compound & functional & remark & φBn [eV] & φBp [eV] \\
\hline
Nb/InP(110) & r2SCAN with HSE06 band edges & this method failed a lab check: a barrier's change between two contacts on one III–V crystal; this method failed a lab check: a barrier's change between two nitrides or other such compounds on Si or Ge & 0.283 & 1.05 \\
ZrSe₃ monolayer in contact with Ag(111) & r2SCAN+rVV10 with HSE06 band edges & the sheet didn't stay whole; this method failed a lab check: a barrier's change between two contacts, against spectra & 0.320 & 0.904 \\
P63/mmc Co(0001) on P-4m2 AlInAs2(100) [zincblende (110)] & r2SCAN+rVV10 with HSE06 band edges & this method failed a lab check: a barrier's change between two metals on one substrate & 0.475 & 0.923 \\
film of Pd₂Si(0001) on AlInN₂(010) [wurtzite (10-10)] & r2SCAN+rVV10 with HSE06 band edges & this method failed a lab check: a barrier's change between two metals on one substrate & 0.843 & 1.67 \\